DFT-HSE06 gives Zr2FeSi2 (No. 12) a Debye temperature ΘD from the average sound velocity of 564.1 K.

DFT-PBEsol gives Ta3Ru3AgAl (Pmm2) a Debye temperature ΘD from the average sound velocity of 329.8 K.

DFT-r2SCAN predicts that CrCoAl (No. 107) has a Debye temperature ΘD from the average sound velocity of 625.0 K.

DFT-PBEsol gives Ba5P2OSe (No. 123) a Debye temperature ΘD from the average sound velocity of 227.9 K.

DFT-PBEsol gives BaAuO2 (Cmmm) a Debye temperature ΘD from the average sound velocity of 223.8 K.

DFT-r2SCAN predicts that ordered Al0.2Sc0.8N (No. 87) has a Debye temperature ΘD from the average sound velocity of 923.4 K.

AM05 gives Hf2BiAs (No. 166) a Debye temperature ΘD from the average sound velocity of 236.3 K.

DFT-r2SCAN predicts that LuC2 (No. 12) has a Debye temperature ΘD from the average sound velocity of 398.0 K.

DFT-r2SCAN gives LaRuRhPt3 (Imma) a Debye temperature ΘD from the average sound velocity of 301.0 K.

DFT-PBEsol gives CoNiPd2 (No. 187) a Debye temperature ΘD from the average sound velocity of 383.0 K.

DFT-r2SCAN gives Mg3MnO4 (Pmmm) a Debye temperature ΘD from the average sound velocity of 800.6 K.

DFT-PBEsol predicts that TaRh3Co3Al (No. 38) has a Debye temperature ΘD from the average sound velocity of 429.7 K.